We ran HISS on oxygen vacancy (V_O) close to the interface between amorphous La₂O₃ and amorphous SiO₂ (4-coordinated site (all La) in amorphous La₂O₃, 1.5 Å away from interface 2) (remark: one site in one model; shallow levels aren't counted; the defect moves or rebonds away from this site; a nearby site is lower; a lower state of another sort isn't counted; a lower structure may be missing) and found that its energetically favored charge state with the Fermi level at the top of the valence band of amorphous La₂O₃ is 2 e and its equilibrium defect charge in the n-type limit, EF = EC of amorphous La₂O₃ is -1 e.